Crystal  Space group  Functional  Result
PtRhFeMo  I-4m2, tetragonal  r²SCAN  PDOS(E_F) of molybdenum 4d orbitals per eV per atom of Mo 0.85; PDOS(E_F) of iron 3d orbitals per eV per atom of Fe 0.46; PDOS(E_F) of rhodium 4d orbitals per eV per atom of Rh 0.39; PDOS(E_F) of platinum 5d orbitals per eV per atom of Pt 0.22
Mg8NiPt2  C2/m  r²SCAN  interband imaginary permittivity ε″ at 0.5 eV 94; interband imaginary permittivity ε″ at 0.75 eV 49; interband imaginary permittivity ε″ at 1 eV 36; interband imaginary permittivity ε″ at 1.25 eV 27; interband imaginary permittivity ε″ at 1.5 eV 19; interband imaginary permittivity ε″ at 2 eV 17
MgCeRbBr6  P-31c, trigonal  r2SCAN+U  avg. Bader charge (Rb) 0.88 e; avg. Bader charge (Ce) 2.01 e; avg. Bader charge (Mg) 1.72 e; avg. Bader charge (Br) -0.77 e
RhMnLi3O6  C2, monoclinic  r2SCAN+U  Curie temperature T_C 101 K; mean-field critical temperature 164 K; θ_CW -80 K; magnon energy bandwidth 60 meV; spin wave stiffness D 298 meV Å²; exchange stiffness A 1.1 pJ/m